Simulation summary

With DFT (r2SCAN), we obtain for a Zn atom (bonded to 4 O and 1 H; to 4 O without the defect; 2.03 Å from the defect) at an O vacancy holding one H (charge +1; as H on metal; the missing O was bonded to 2 Ga and 1 Zn; nearest metals Ga at 1.8 Å, Zn at 2.1 Å, Ga at 2.3 Å, Zn at 2.9 Å and In at 3.2 Å) in amorphous 2:1:2 indium-gallium-zinc oxide (remark: such values missed their lab check; a learned potential made the glass) a C_Q(⁶⁷Zn) of 39.9 MHz and an EFG tensor asymmetry of 0.06.
Calculations on H at an interstitial site in amorphous In-Zn oxide (In:Zn = 1:5 at. ratio) (simulation cell of 150 atoms, sample ID 1) with HSE06 + transition-state theory with r2SCAN prefactors (remark: a learned potential made the glass; the activation energy is too high, to judge by measurements) yield a diffusion activation energy of the defect (charge state +1, 100–400 °C) of 1.25 eV and a log₁₀(D₀ / cm² s⁻¹) for charge state +1, 100–400 °C of -0.9.
With ωB97M-V without VV10//ωB97X-D3(BJ), we obtain for gaseous thd (name: the neutral radical of the 2,2,6,6-tetramethyl-3,5-heptanedionato ligand) a μ of 2.76 D.
Calculations on Sn_S defect in a free-standing 1T-SnS2 monolayer with r2SCAN+rVV10+SOC (remark: such values missed their lab check) yield a (0/1-) thermodynamic transition level above the valence band edge of 2.12 eV, a (0/1-) thermodynamic transition level below the conduction band edge of -0.17 eV, a (0/-1) charge transition level relative to the vacuum level of -4.99 eV, a (1-/2-) thermodynamic transition level above the valence band edge of 2.60 eV, a (1-/2-) thermodynamic transition level below the conduction band edge of -0.64 eV and a (-1/-2) charge transition level relative to the vacuum level of -4.51 eV.
With optB88-vdW//rev-vdW-DF2, we obtain for the reaction between surface-bound PtF6 and SiI3 yielding PtF5 and SiFI3 adsorbates on the Si-terminated (011) face of PtSi (axes chosen so that b < a < c) (remark: this method puts whole depositions too far uphill; a pose with a barely broken bond is lower) a surface reaction energy ΔE, each adsorbate in its own cell of -1.03 eV.
With transition-state theory on CCSD(T)//PBE0-D3(BJ), we obtain for the gas-phase reaction GaH2(OtBu) → GaH2(OH) + Me2C=CH2 (remark: not checked against measurements) a log10 of the high-pressure-limit rate constant in s⁻¹ at 200 °C of -14.2, a log10 of the high-pressure-limit rate constant in s⁻¹ at 300 °C of -9.3 and a log10 of the high-pressure-limit rate constant in s⁻¹ at 400 °C of -5.8.
Calculations on a Zn atom (neighbours O at 1.89, 1.93 and 1.97 Å; nearest metal Zn at 2.81 Å; 2.72 Å from the defect) at an O vacancy (charge +2; the missing O was bonded to 1 In and 3 Zn; nearest metals Zn at 2.0 Å, Zn at 2.2 Å, In at 2.4 Å, Zn at 2.7 Å and Zn at 3.3 Å) in amorphous In-Zn oxide (In:Zn = 1:2) with HSE06 on r2SCAN geometries (remark: such values missed their lab check; a learned potential made the glass; includes a lasting rearrangement of the glass) yield a C_Q(⁶⁷Zn) of 48.7 MHz and an EFG tensor asymmetry of 0.56.
Calculations on an O atom (bonded to 1 In and 2 Ga; 2.36 Å from the defect) at interstitial H (charge +1; as a hydroxyl; nearest metals In at 2.4 Å, Ga at 2.5 Å, In at 2.6 Å, Ga at 3.0 Å and Ga at 3.4 Å) in amorphous indium gallium oxide with an atomic In:Ga ratio of 1:5 with DFT (r2SCAN) (remark: such values missed their lab check; a learned potential made the glass) yield a nuclear quadrupole coupling constant C_Q of ¹⁷O of 5.43 MHz and an EFG tensor asymmetry of 0.11.